Simulation summary

Within r2SCAN meta-GGA, LiO2 in Immm, no. 71 is found to have a states at the Fermi level per eV per atom of its element (O 2p) of 0.49. Ti4C2O in C2/m, no. 12 was studied in r2SCAN meta-GGA, where its states at the Fermi level per eV per atom of its element (Ti 3d) equals 0.64, its states at the Fermi level per eV per atom of its element (C 2p) equals 0.049 and its states at the Fermi level per eV per atom of its element (O 2p) equals 0.051. Within r2SCAN meta-GGA, Ni3CuGe in Cmcm is found to have a states at the Fermi level per eV per atom of its element (Ni 3d) of 0.62, a states at the Fermi level per eV per atom of its element (Cu 3d) of 0.11, a states at the Fermi level per eV per atom of its element (Ge 4s) of 0.053 and a states at the Fermi level per eV per atom of its element (Ge 4p) of 0.24. Within r2SCAN meta-GGA, Hf2V3Ga in R-3m, no. 166 is found to have a states at the Fermi level per eV per atom of its element (Hf 5d) of 1.29, a states at the Fermi level per eV per atom of its element (V 3d) of 1.01, a states at the Fermi level per eV per atom of its element (Ga 4s) of 0.035 and a states at the Fermi level per eV per atom of its element (Ga 4p) of 0.22. Mg2RhAl in P4mm was studied in r2SCAN meta-GGA, where its states at the Fermi level per eV per atom of its element (Rh 4d) equals 0.48 and its states at the Fermi level per eV per atom of its element (Al 3p) equals 0.37. Sc3Ga2 in P4/mbm, no. 127 was studied in r2SCAN meta-GGA, where its states at the Fermi level per eV per atom of its element (Sc 3d) equals 0.83, its states at the Fermi level per eV per atom of its element (Ga 4s) equals 0.005 and its states at the Fermi level per eV per atom of its element (Ga 4p) equals 0.29. Within r2SCAN meta-GGA, Sc3Ga2Al in Cmmm, no. 65 is found to have a states at the Fermi level per eV per atom of its element (Sc 3d) of 0.57, a states at the Fermi level per eV per atom of its element (Ga 4s) of 0.036, a states at the Fermi level per eV per atom of its element (Ga 4p) of 0.12 and a states at the Fermi level per eV per atom of its element (Al 3p) of 0.11. Nb4W3Mo in Pmmm, no. 47 was studied in r2SCAN meta-GGA, where its states at the Fermi level per eV per atom of its element (Nb 4d) equals 0.40, its states at the Fermi level per eV per atom of its element (W 5d) equals 0.53 and its states at the Fermi level per eV per atom of its element (Mo 4d) equals 0.52.